{"compound": "the aqueous reaction H2O + Al(OH)2(NHAlCl2(H2O))(H2O) → Al(OH)2(NH2)(H2O) + AlCl2(OH)(H2O)", "system": "undissociated molecules at 1 mol/L in pure water, no explicit solvent", "method": "ωB97M-V/C-PCM//B3LYP-D4", "remark": "checked against only a few measurements", "Gibbs energy of reaction at 25 °C [kJ/mol]": -21.4}
{"compound": "the aqueous reaction HCl + ZrF3(NH2) → NH3 + ZrF3Cl", "system": "undissociated molecules at 1 mol/L in pure water, no explicit solvent", "method": "DLPNO-CCSD(T)/CBS//B3LYP-D4 plus ωB97M-V/SMD solvation", "remark": "checked against only a few measurements", "Gibbs energy of reaction at 25 °C [kJ/mol]": -89.5}
{"compound": "the aqueous reaction H3PO4 + Cd(OH)(SeH)(H2O)2 → P(O)(OH)2(OCd(OH)(H2O)2) + SeH2", "system": "undissociated molecules at 1 mol/L in pure water, no explicit solvent", "method": "ωB97M-V/C-PCM//B3LYP-D4", "remark": "checked against only a few measurements", "Gibbs energy of reaction at 25 °C [kJ/mol]": 30.6}
{"compound": "S(O)₂(OH)(OOH) + GeH(SiH₃)₃ reaction yielding H₂SO₄ + Ge(OH)(SiH₃)₃ in water", "system": "un-ionized molecules at 1 M in pure water, without explicit solvation", "method": "ωB97M-V/C-PCM//B3LYP-D4", "remark": "checked against only a few measurements", "Gibbs energy of reaction at 25 °C [kJ/mol]": -355.6}